Simulation summary

At the r2SCAN-D4//ωB97X-D3(BJ) level, gaseous MnH(CO)3 (name: tricarbonylhydridomanganese) (remark: not checked against measurements; a ground state's spin is unsure) shows a vertical ionization energy of 7.99 eV, an adiabatic ionization energy of 8.10 eV, a vertical electron affinity of 1.52 eV and an adiabatic electron affinity of 2.00 eV.

According to r2SCAN + transition-state theory, an O vacancy filled by one H in amorphous In-Ga-Zn oxide, In:Ga:Zn atomic ratio 4:2:3 (site-averaged) (remark: a learned potential made the glass; not checked against measurements; in r2SCAN it would probably ionise first at some sites) has a log10 of the lowest-barrier hop's rate per second (charge +1, H moves among the metals, at 100 °C) of -10.4, a log10 of the lowest-barrier hop's rate per second (charge +1, H moves among the metals, at 250 °C) of -3.6 and a log10 of the lowest-barrier hop's rate per second (charge +1, H moves among the metals, at 400 °C) of 0.1.

According to r2SCAN-D4//ωB97X-D3(BJ), the gas-phase ion-pair formation e⁻ + AlMe3(OMe2) → AlMe2(OMe2)⁺ + CH3⁻ + e⁻ (remark: not checked against measurements) has a thermochemical threshold energy at 0 K of 8.31 eV.

At the rev-vdW-DF2 level, Ni substituting for one Sc atom at a depth of 4.9 Å in Al/Sc-terminated Al<sub>3</sub>Sc(111) shows a height of Ni above the clean surface's top atoms of -4.44 Å, a displacement of Ni from the lattice site of 0.79 Å, a distance from Ni to the nearest Al of 2.42 Å, a Bader charge of Ni of -1.75 e and a largest displacement of a host atom of 0.21 Å.